DFT results

1. LaIrSi2 [#63]: PBE magnetization M 0.00 μB/atom
2. H-NdBO3: PBE0 (remark: 4f moments left out) magnetization M 0.00 μB/atom
3. NbCoBe4 [#191]: r2SCAN magnetization M 0.07 μB/atom
4. YInF6 [#148]: r2SCAN magnetization M 0.00 μB/atom
5. NaCuSnTe2 [#129]: r2SCAN+rVV10 magnetization M 0.00 μB/atom
6. Na2Fe2F13 [#2]: r2SCAN magnetization M 0.00 μB/atom
7. Ta5ZnB4 [P4/m]: PBE magnetization M 0.00 μB/atom
8. TmIr2B [#180]: PBE (remark: 4f moments left out) magnetization M 0.00 μB/atom
9. Ba2Mn2As2O [#12]: r2SCAN magnetization M 0.00 μB/atom
10. CaFe11O16 [#8]: r2SCAN+U magnetization M 0.00 μB/atom
11. rhombohedral NaN3: r2SCAN+rVV10 magnetization M 0.00 μB/atom
12. ordered Ba0.5Ca0.5HfO3 [#121]: r2SCAN magnetization M 0.00 μB/atom
13. Mn2VO4 [#15]: r2SCAN+U magnetization M 0.00 μB/atom
14. LaCl3 [#62]: r2SCAN magnetization M 0.00 μB/atom
15. GdAlO3 [Pm-3m]: r2SCAN magnetization M 0.00 μB/atom
16. Li2YAl [#63]: PBE magnetization M 0.00 μB/atom
17. MnFeF6 [#15]: r2SCAN+U magnetization M 0.00 μB/atom
18. Cr2TiO5 [#9]: r2SCAN+rVV10 magnetization M 0.00 μB/atom
19. LuTl3B [#221]: r2SCAN magnetization M 0.00 μB/atom
20. AlO(OH)·H2O [#7]: r2SCAN+rVV10 magnetization M 0.00 μB/atom
21. LaMnNi4 [#66]: r2SCAN (remark: the magnetic order is undecided) magnetization M 0.84 μB/atom
22. NiFe2TiO6 [R3]: HSE06 magnetization M 0.80 μB/atom
23. PbAlF7 [Cmme]: r2SCAN+rVV10 magnetization M 0.00 μB/atom
24. Ge2RuI6 [P2/m]: r2SCAN+rVV10 magnetization M 0.00 μB/atom